DFT results

crystal  case  theory  remark  result
clean Pt(111)  ordered monolayer of the thiol C10H5F17S (R-SH → RS* + ½ H2, R = 1H,1H,2H,2H-perfluorodecyl), 3.75 molecules per nm², 1 per cell  BEEF-vdW on rev-vdW-DF2 geometries  not checked against measurements  reaction energy per molecule (from the uncoated surface and the gas, negative if favourable) -1.90 eV; work function of the uncoated surface 5.91 eV
adsorbate-free rutile-type SnO₂(110)  ordered monolayer of the sulfonic acid C18H38O3S (R-SO3H → RSO3* + H*, R = octadecyl, H* on a surface anion), 3.11 molecules per nm², 2 per cell  optB88-vdW on rev-vdW-DF2 geometries  not checked against measurements; sensitive to the slab's thickness  reaction energy per molecule (from the uncoated surface and the gas, negative if favourable) -4.81 eV